Computed values

GaCsSiO₄ [P6₃] by self-consistent phonons (a learned potential corrected by r2SCAN, on DFT's structure as the potential relaxed it when warm) => σ^A (300 K, SCPH, r²SCAN-corrected ML potential) 0.22
nadorite (PbSbO₂Cl) by self-consistent phonons (a learned potential corrected by r2SCAN, on DFT's structure as the potential relaxed it when warm) => σ^A (300 K, SCPH, r²SCAN-corrected ML potential) 0.28